{"formula": "MeCHO adsorbed on bare Cu2O(111)", "case": "coverage 0.81 per nm², intact", "xc": "HSE06-D3//r2SCAN+rVV10", "remark": "distant slab atoms move, so it may depend on the cell's size; the surface is metastable, as it has a lower form", "adsorption energy (negative if bound) [eV]": -1.19}
{"formula": "HfCp2Cl2 adsorbed on Ru(0001), with a full layer of H in fcc hollows", "case": "coverage 0.99 per nm², intact", "xc": "r2SCAN+rVV10", "remark": "not checked against measurements", "adsorption energy (negative if bound) [eV]": -0.77}
{"formula": "MoI4/Mo(321) adsorption system", "xc": "RPBE//rev-vdW-DF2", "remark": "the same calculation in rev-vdW-DF2 missed its lab check; some starts fell apart, so it may be short-lived", "adsorption energy (negative if bound) [eV]": -4.55, "formation energy (against Mo(s), HI(g) and H2(g)) [eV]": -5.68}
{"formula": "N2O adsorbed on bare Rh(111)", "case": "coverage 1.01 per nm², intact", "xc": "rev-vdW-DF2", "remark": "the same calculation in r2SCAN+rVV10 missed its lab check; at best metastable, as a reacted form is lower in r2SCAN+rVV10", "adsorption energy (negative if bound) [eV]": -0.58}
{"formula": "BCl3 on an amorphous SiO2 film surface with [OH] = 4.1 nm⁻²", "case": "coverage 0.69 per nm², intact", "xc": "HSE06-D3//r2SCAN+rVV10", "remark": "the same calculation in r2SCAN+rVV10 missed its lab check; one small patch, and a learned potential made the glass; the surface is metastable, as it has a lower form", "adsorption energy (negative if bound) [eV]": -0.87}
{"formula": "AlH2F adsorbed on W(110)", "xc": "RPBE//rev-vdW-DF2", "remark": "the same calculation in rev-vdW-DF2 missed its lab check; some starts fell apart, so it may be short-lived", "adsorption energy (negative if bound) [eV]": -2.87, "formation energy (against Al(s), HF(g) and H2(g)) [eV]": -3.29}
{"formula": "β-phase Si3N4(0001) with 6.0 NH2 and 6.0 NH per square nanometre and SiF2 adsorbed on it", "case": "coverage 0.67 per nm², intact", "xc": "r2SCAN+rVV10", "remark": "not checked against measurements; at best metastable, as a reacted form is lower in r2SCAN+rVV10", "adsorption energy (negative if bound) [eV]": -1.30}
{"formula": "aniline adsorbed on bare monoclinic ZrO2(-111)", "case": "coverage 0.75 per nm², intact", "xc": "RPA+rSE@PBEsol//r2SCAN+rVV10", "remark": "not checked against measurements", "adsorption energy (negative if bound) [eV]": -1.75}
{"formula": "atomic F adsorbed on Si-terminated IrSi(011) (axes b < a < c) precovered with 5.7 F per nm²", "case": "1.57 nm² cell", "xc": "optB88-vdW//rev-vdW-DF2", "remark": "the same calculation in rev-vdW-DF2 missed its lab check on clean surfaces; the surface itself rearranges; an adsorbed state may be short-lived", "adsorption energy (negative if bound) [eV]": -4.46, "change in adsorption energy from the clean surface (positive if weaker) [eV]": 1.02}
{"formula": "Hf(NEtMe)4 adsorbed on Si(111), with one H on each top Si atom", "case": "coverage 0.65 per nm², intact", "xc": "ωB97M-V//r2SCAN+rVV10", "remark": "not checked against measurements", "adsorption energy (negative if bound) [eV]": -0.79}
{"formula": "HfCp(NMe2)3 adsorbed on bare Ir(111)", "case": "coverage 0.98 per nm², intact", "xc": "rev-vdW-DF2", "remark": "the same calculation in r2SCAN+rVV10 missed its lab check", "adsorption energy (negative if bound) [eV]": -2.51}
{"formula": "HCN adsorbed on Ni/Si-terminated NiSi(010) (axes b < a < c)", "xc": "optB88-vdW//rev-vdW-DF2", "remark": "the same calculation in rev-vdW-DF2 missed its lab check", "adsorption energy (negative if bound) [eV]": -1.76, "formation energy (against CH4(g), NH3(g) and H2(g)) [eV]": 1.34}
{"formula": "HBr* on Si-terminated C54-TiSi2(111)", "xc": "optB88-vdW//rev-vdW-DF2", "remark": "the same calculation in rev-vdW-DF2 missed its lab check", "adsorption energy (negative if bound) [eV]": -0.29}
{"formula": "AlCl3 on Si0.5Ge0.5(100)-(2×1):Cl, one Cl on every dimer atom", "case": "coverage 0.82 per nm², intact", "xc": "RPBE-D3//r2SCAN+rVV10", "remark": "not checked against measurements; one random arrangement of the alloy; counts from the monomer, though the vapour can be largely dimers", "adsorption energy (negative if bound) [eV]": -0.41}
{"formula": "TiCl4 on an initially clean (100) surface of MgO", "case": "coverage 0.71 per nm², intact", "xc": "RPA+rSE@PBEsol//r2SCAN+rVV10", "remark": "not checked against measurements; a bond of the surface opens", "adsorption energy (negative if bound) [eV]": -2.26}
{"formula": "NO/Ni(111) adsorption system", "xc": "rev-vdW-DF2", "remark": "this method missed its lab check", "adsorption energy (negative if bound) [eV]": -2.66, "formation energy (against NH3(g), H2O(g) and H2(g)) [eV]": 1.56}
{"formula": "CO on Si-terminated tetragonal MoSi2(112) with 2.4 preadsorbed Cl atoms per nm²", "case": "1.65 nm² cell", "xc": "optB88-vdW//rev-vdW-DF2", "remark": "the same calculation in rev-vdW-DF2 missed its lab check on clean surfaces", "adsorption energy (negative if bound) [eV]": -1.01}
{"formula": "RuCp2 adsorbed on amorphous HfO2 with 6.7 F per nm²", "case": "coverage 0.84 per nm², intact", "xc": "RPA@PBEsol//r2SCAN+rVV10", "remark": "not checked against measurements; one small patch, and a learned potential made the glass; the surface is metastable, as it has a lower form", "adsorption energy (negative if bound) [eV]": -0.82}
{"formula": "SiCl3 adsorbed on hydroxylated α-Al2O3(0001), with 15.3 bridging OH per nm²", "case": "coverage 0.73 per nm², intact", "xc": "rev-vdW-DF2//r2SCAN+rVV10", "remark": "not checked against measurements; a bond of the surface opens", "adsorption energy (negative if bound) [eV]": -0.97}
{"formula": "cyclo[CH(SiH3)CHCHCHCH] adsorbed on Si-terminated TiSi(210) (axes b < c < a)", "xc": "r2SCAN+rVV10//rev-vdW-DF2", "remark": "the same calculation in rev-vdW-DF2 missed its lab check", "adsorption energy (negative if bound) [eV]": -1.77, "formation energy (against SiH4(g), CH4(g) and H2(g)) [eV]": 4.99}
{"formula": "Si2Cl6 on the bare (110) surface of rutile TiO2", "case": "coverage 0.87 per nm², intact", "xc": "ωB97M-V//r2SCAN+rVV10", "remark": "not checked against measurements; depends on the slab's thickness; at best metastable, as a reacted form is lower in r2SCAN+rVV10", "adsorption energy (negative if bound) [eV]": -0.88}
{"formula": "Al(N(CH3)2)2(Me-amd) adsorbed on Al/Ir-terminated IrAl(110)", "case": "Me-amd: N,N'-dimethylacetamidinate", "xc": "optB88-vdW//rev-vdW-DF2", "remark": "the same calculation in rev-vdW-DF2 missed its lab check", "adsorption energy (negative if bound) [eV]": -3.02, "formation energy (against Al(s), CH4(g), NH3(g) and H2(g)) [eV]": 3.28}
{"formula": "adsorbed SiBr2I2 on Si-terminated tetragonal WSi2(112)", "xc": "RPBE//rev-vdW-DF2", "remark": "the same calculation in rev-vdW-DF2 missed its lab check; an adsorbate has partly split; a pose with a barely broken bond is lower; some starts fell apart, so it may be short-lived", "adsorption energy (negative if bound) [eV]": 0.06, "formation energy (against HBr(g), SiH4(g), HI(g) and H2(g)) [eV]": -2.41}
{"formula": "benzaldehyde adsorbed on bare RuO2(110)", "case": "coverage 0.85 per nm², intact", "xc": "rev-vdW-DF2", "remark": "the same calculation in r2SCAN+rVV10 missed its lab check", "adsorption energy (negative if bound) [eV]": -1.77}
{"formula": "adsorbed AlCl2F on Al-terminated Al3Ta(110)", "xc": "r2SCAN+rVV10//rev-vdW-DF2", "remark": "the same calculation in rev-vdW-DF2 missed its lab check", "adsorption energy (negative if bound) [eV]": -2.59, "formation energy (against Al(s), HCl(g), HF(g) and H2(g)) [eV]": -5.94}
{"formula": "BCl3 on an initially clean (10-10) surface of AlN", "case": "coverage 1.08 per nm², intact", "xc": "RPBE-D3//r2SCAN+rVV10", "remark": "not checked against measurements; at best metastable, as a reacted form is lower in r2SCAN+rVV10", "adsorption energy (negative if bound) [eV]": -0.59}
{"formula": "atomic N adsorbed on fluorinated β-Ga2O3(010), with 2.9 terminal F and 8.7 bridging F per nm²", "case": "coverage 0.73 per nm²", "xc": "rev-vdW-DF2//r2SCAN+rVV10", "remark": "not checked against measurements; the surface is metastable, as it has a lower form; a bond of the surface opens", "adsorption energy (negative if bound) [eV]": -1.54, "adsorption energy (against half a free N2 molecule) [eV]": 3.61}
{"formula": "adsorbed ZnCl2 on fluorinated bixbyite-phase In2O3(111) with an F density of 10.1 nm⁻²", "case": "coverage 0.56 per nm², intact", "xc": "r2SCAN+rVV10", "remark": "not checked against measurements; one of several forms of this termination", "adsorption energy (negative if bound) [eV]": -2.13}
{"formula": "NH3 adsorbed on fluorinated hexagonal La2O3(0001), with 15.0 F per nm²", "case": "coverage 0.83 per nm², intact", "xc": "RPBE-D3//r2SCAN+rVV10", "remark": "not checked against measurements; one of several forms of this termination; the surface is metastable, as it has a lower form", "adsorption energy (negative if bound) [eV]": -0.79}
{"formula": "HF adsorbed on Al-terminated γ-TiAl(110)", "xc": "optB88-vdW//rev-vdW-DF2", "remark": "the same calculation in rev-vdW-DF2 missed its lab check; some starts fell apart, so it may be short-lived", "adsorption energy (negative if bound) [eV]": -0.27}
{"formula": "CH4 adsorbate on a bare germanium (100) substrate, p(2×2) buckled-dimer surface", "case": "coverage 0.78 per nm², intact", "xc": "RPBE-D3//r2SCAN+rVV10", "remark": "the same calculation in r2SCAN+rVV10 missed its lab check", "adsorption energy (negative if bound) [eV]": -0.15}
{"formula": "atomic F adsorbed on Si-terminated PtSi(011) (axes b < a < c)", "xc": "optB88-vdW//rev-vdW-DF2", "remark": "the same calculation in rev-vdW-DF2 missed its lab check", "adsorption energy (negative if bound) [eV]": -5.66, "formation energy (against HF(g) and H2(g)) [eV]": -1.86}